Simulation summary

According to DFT (PBEsol), monoclinic GaSn2CuO4 (C2/m) has a transverse sound velocity v_t of the polycrystalline aggregate of 2.572 km s⁻¹ and a Debye temperature derived from elastic moduli of 354.1 K.
At the DFT (PBEsol) level, a magnesium metasilicate post-perovskite(110) slab (7.7 Å thick) shows a surface energy per unit area of 1.75 J m⁻².
According to HSE06+D3(BJ), Cd_Ge in tetragonal GeS2 (germanium disulfide) (P4_2/nmc) (site fraction 1/8) has a calculated widest gap in the density of states around E_F of 2.042 eV and a calculated E_LUMO − E_HOMO of 0.000 eV. Experimentally, undoped GeS2 (phase not stated) has a band gap of 3.4 eV.
According to DFT (PBEsol), V_Rh^{×} (site 2 of 3) in tetragonal Rh4YLa2Sb3 (P-4m2) (30-atom supercell) has a mean density of states in a window of roughly ±0.4 eV centred on E_F of 0.685 states/eV per atom.
According to PET-OMat-S (machine-learned potential), Ni_Pt^{×} in orthorhombic Al3Ni2PtCo2 (Cmmm) (32-atom host supercell, chemical potentials taken from the elemental phases) has a formation energy E_f of 0.38 eV.
According to DFT (PBEsol), tetragonal RuZr2Sr3O9 (P4/mmm) has a mean density of states in a window of roughly ±0.4 eV centred on E_F of 0.223 states/eV per atom and a spin polarization near the Fermi level of -10.46 %.
According to hybrid DFT (HSE06), Zr substituting for Hf in Hf2InN (P63/mmc) (1 in 16) has a substitutional energy of -0.25 eV.
At the DFT (PBEsol) level, O substituting for C in V4In2CN (P-3m1) (1 in 4) shows a substitutional energy of -1.74 eV.
At the DFT (r2SCAN) level, a tetragonal Pt4Si(100) slab (P4/nmm) (3.9 Å thick) (remark: doubtful) shows a mean density of states in a window of roughly ±0.2 eV centred on E_F of 0.677 states/eV per atom.
At the HSE12 level, V_Pt^{×} in tetragonal GaNiPt2 (P4/mmm) (32-atom supercell) shows a mean density of states in a window of roughly ±0.4 eV centred on E_F of 0.408 states/eV per atom.
At the hybrid DFT (HSE06) level, Si substituting for Al in CaAl2Te4 (Cccm) (1 in 12) shows a calculated widest gap in the density of states around E_F of 1.544 eV and a calculated E_LUMO − E_HOMO of 0.000 eV.
At the DFT (PBEsol) level, a rhombohedral Ni2Co2Fe(11-20) slab (R3m) (7.4 Å thick) shows a surface energy per unit area of 2.77 J m⁻².